DFT results

- Nb-Co-Ni compound Nb2Co5Ni (space group Cmmm, orthorhombic): r2SCAN average distance between Ni and its 12 nearest neighbours 2.586 Å